Calculated properties

DFT-r2SCAN predicts that an In atom (bonded to 6 O; 2.67 Å from the defect) at interstitial H (charge +1; as a hydroxyl; nearest metals Ga at 2.3 Å, Zn at 2.5 Å, In at 2.7 Å, Ga at 2.7 Å and Zn at 2.8 Å) in amorphous mixed oxide of indium, gallium and zinc in the atomic proportions 2:1:1 (remark: not checked against measurements; a learned potential made the glass; without the cell's charged background, about 0.2 eV higher per unit of positive charge; with the core hole its sign may differ) has an initial-state In 1s core-level shift (CLS) from the mean In binding energy in the defect-free film of -0.08 eV and an initial-state chemical shift of the In 1s XPS binding energy from the same atom's defect-free value of 0.22 eV.
DFT-r2SCAN gives an In atom (bonded to 6 O; 3.07 Å from the defect) at an O vacancy holding two H (charge +2; as one H on metal and a hydroxyl; the missing O was bonded to 2 In and 2 Ga; nearest metals Ga at 1.8 Å, In at 2.0 Å, Ga at 2.4 Å, In at 2.6 Å and In at 3.7 Å) in amorphous phase of InGaZnO$_{4}$ (270 K/ps quench) (remark: not checked against measurements; a learned potential made the glass; without the cell's charged background, about 0.2 eV higher per unit of positive charge; with the core hole its sign may differ) an initial-state In 1s core-level shift (CLS) from the mean In binding energy in the defect-free film of -0.03 eV and an initial-state chemical shift of the In 1s XPS binding energy from the same atom's defect-free value of 0.16 eV.
DFT-r2SCAN predicts that an In atom (neighbours O at 2.02, 2.06, 2.08 and 2.09 Å; nearest metal Ga at 3.24 Å) in amorphous mixed oxide of indium, gallium and zinc in the atomic proportions 4:1:1 (pristine, quenched model 4) (remark: not checked against measurements; a learned potential made the glass) has an initial-state In 1s core-level shift (CLS) from the mean In binding energy in the defect-free film of 0.37 eV.
DFT-r2SCAN predicts that an In atom (bonded to 7 O; to 6 O without the defect; 3.84 Å from the defect) at an O vacancy holding one H (charge +1; as H on metal; the missing O was bonded to 3 In; nearest metals In at 2.1 Å, In at 2.2 Å, In at 2.3 Å, In at 3.5 Å and In at 3.8 Å) in amorphous mixed oxide of indium, gallium and zinc in the atomic proportions 10:1:1 (remark: not checked against measurements; a learned potential made the glass; without the cell's charged background, about 0.2 eV higher per unit of positive charge; with the core hole its sign may differ) has an initial-state In 1s core-level shift (CLS) from the mean In binding energy in the defect-free film of -0.06 eV and an initial-state chemical shift of the In 1s XPS binding energy from the same atom's defect-free value of 0.12 eV.